Calculated properties

At the r²SCAN level, the (001) surface plane of Hf6MnZn5 (space group Immm) (20.5 Å thick film) shows a surface energy σ of 1.90 J m-2.

At the BLYP level, a manganese substitutional on titanium in titanium trifluoride (space group Pm-3m) (1/8 substitution) (remark: doubtful: it includes the strain energy of another functional's geometry) shows a ΔE_sub of 2.38 eV.